Simulation summary

According to DFT (r2SCAN), MnP-type NiGe has a nearest neighbours (Ni–Ge) of 2.32 Å.

At the r²SCAN+rVV10 level, alpha-Hg₂MoO₄ shows a nearest neighbours (Mo–O) of 1.74 Å and a nearest neighbours (Hg–O) of 2.16 Å.

At the DFT (r2SCAN) level, Ba₂Cu(BO₃)₂ [C2/m] shows a nearest neighbours (B–O) of 1.36 Å, a nearest neighbours (Cu–O) of 1.95 Å and a nearest neighbours (Ba–O) of 2.66 Å.

At the r²SCAN+rVV10 level, Cu3TaTe2Se2 [Cmm2] shows a nearest neighbours (Cu–Se) of 2.44 Å, a nearest neighbours (Ta–Se) of 2.44 Å and a nearest neighbours (Cu–Te) of 2.57 Å.